Computed values

According to HSE06 (partly with r2SCAN force constants) + T-matrix and Boltzmann transport, Zr_Ga in corundum-type Ga2O3 (1×10²⁰ cm⁻³ of defects in the +1 charge state, neglecting phonon-carrier scattering) (remark: the same calculation in r2SCAN missed its lab check on dopants that give free carriers; the defect's scattering is probably a little low) has a mean phonon-defect scattering rate from the force-constant change alone (1.5 THz) of 0.46 ns⁻¹, a mean phonon-defect scattering rate from the force-constant change alone (2 THz) of 1.7 ns⁻¹, a mean phonon-defect scattering rate from the force-constant change alone (3 THz) of 16 ns⁻¹, a mean phonon-defect scattering rate from the force-constant change alone (4 THz) of 57 ns⁻¹, a mean phonon-defect scattering rate from the force-constant change alone (6 THz) of 29 ns⁻¹ and a mean phonon-defect scattering rate from the force-constant change alone (8 THz) of 89 ns⁻¹. According to PBEsol (partly with r2SCAN force constants) + T-matrix and Boltzmann transport, Y_C in 3C-SiC (1×10²⁰ cm⁻³ defects in the +3 charge state, Y displaced from the lattice site on relaxation, without phonon–carrier scattering) (remark: the same calculation in r2SCAN missed its lab check on dopants that give free carriers; the defect's scattering is probably a little low; from a small supercell, whose images affect the defect strongly) has a mean phonon-defect scattering rate from the force-constant change alone (2 THz) of 0.70 ns⁻¹, a mean phonon-defect scattering rate from the force-constant change alone (3 THz) of 9.0 ns⁻¹, a mean phonon-defect scattering rate from the force-constant change alone (4 THz) of 210 ns⁻¹, a mean phonon-defect scattering rate from the force-constant change alone (6 THz) of 170 ns⁻¹, a mean phonon-defect scattering rate from the force-constant change alone (8 THz) of 210 ns⁻¹ and a mean phonon-defect scattering rate from the force-constant change alone (12 THz) of 190 ns⁻¹. At the HSE06 (partly with r2SCAN force constants) + T-matrix and Boltzmann transport level, Mn on Al's site in alpha-Al2O3 (R-3c) (charge +1, 3 unpaired electrons, no free-carrier scattering, 1e20 defects/cm³) (remark: the same calculation in r2SCAN missed its lab check on dopants that give free carriers; the defect's scattering is probably a little low; leaves out scattering by the defect's spin or reorientation) shows a mean phonon-defect scattering rate from the force-constant change alone (2 THz) of 0.068 ns⁻¹, a mean phonon-defect scattering rate from the force-constant change alone (3 THz) of 0.41 ns⁻¹, a mean phonon-defect scattering rate from the force-constant change alone (4 THz) of 1.4 ns⁻¹, a mean phonon-defect scattering rate from the force-constant change alone (6 THz) of 8.1 ns⁻¹, a mean phonon-defect scattering rate from the force-constant change alone (8 THz) of 24 ns⁻¹ and a mean phonon-defect scattering rate from the force-constant change alone (12 THz) of 63 ns⁻¹. According to PBEsol (partly with r2SCAN force constants) + T-matrix and Boltzmann transport, In_Al in B3 AlAs (neutral point defects, number density 1·10²⁰ cm⁻³) (remark: the same calculation in r2SCAN missed its lab check) has a mean phonon-defect scattering rate from the force-constant change alone (0.5 THz) of 0.0011 ns⁻¹, a mean phonon-defect scattering rate from the force-constant change alone (1 THz) of 0.025 ns⁻¹, a mean phonon-defect scattering rate from the force-constant change alone (1.5 THz) of 0.30 ns⁻¹, a mean phonon-defect scattering rate from the force-constant change alone (2 THz) of 5.8 ns⁻¹, a mean phonon-defect scattering rate from the force-constant change alone (3 THz) of 17 ns⁻¹ and a mean phonon-defect scattering rate from the force-constant change alone (4 THz) of 13 ns⁻¹.